G0W0 from r2SCAN gives LuAl(BO3)2 (No. 5) a minimum direct band gap Eg (G0W0 on r2SCAN) of 8.04 eV and an energy difference between the lowest direct and fundamental quasiparticle gaps (G₀W₀, r²SCAN starting point) of 0.23 eV.

DFT-r2SCAN predicts that Ti4Ni7In4 (No. 215) has a ρ of 8.02 g/cm3, an energy above the convex hull of competing phases of 46 meV/atom, a cohesive energy of 4.40 eV per atom and a N(EF) of 0.70 per eV per atom.

r2SCAN+rVV10 gives TlWF6 (No. 148) a bulk modulus of 26 GPa.

DFT-PBE gives CsTaTeO6 (Imma) a cell volume per atom of 15.8 Å^3/atom.

r2SCAN+U gives Rb2NaMoF6 (No. 225) a ρ of 4.19 g/cm3 and an energy above the convex hull of competing phases of -55 meV/atom. In the lab, it shows a density of 4.13 g/cm³ (elpasolite, powder).

DFT-r2SCAN predicts that MgNiPtGa4 (No. 123) has a ρ of 8.77 g/cm3, a cohesive energy of 3.81 eV per atom and a N(EF) of 0.227 per eV per atom.

r2SCAN+rVV10 predicts that Sr2CrNbO6 (No. 87) has a formation energy of -3.15 eV per atom.

r2SCAN+rVV10 gives rutile MnO2 a magnetization M of 0.00 Bohr magnetons per atom.

DFT-r2SCAN gives ZrMoPd6 (No. 123) a calculated bandgap of 0.00 eV.

DFT-HSE06 gives LiB (P-42m) a calculated bandgap of 0.00 eV.

r2SCAN+U predicts that Cr2NbO6 (No. 12) has a calculated bandgap of 0.21 eV.

DFT-r2SCAN gives LaPtCd (No. 189) a formation energy of -0.95 eV per atom.